Calculations on SiH4 adsorbed on Co/Si-terminated CoSi(100) precovered with 2.6 acac per nm² (1.56 nm² cell, acac: acetylacetonate) with rev-vdW-DF2 yield a shortest bond from adsorbate Si to surface Co of 2.34 Å, a shortest bond from adsorbate H to surface Co of 1.51 Å and a longest Si-H bond length within the adsorbate of 1.83 Å.